First-principles data

HISS run on Au2CuIn (space group I-4m2) (remark: doubtful: it includes the strain energy of another functional's geometry) finished: total-energy difference E − E_Pmmn = -5.68 meV per atom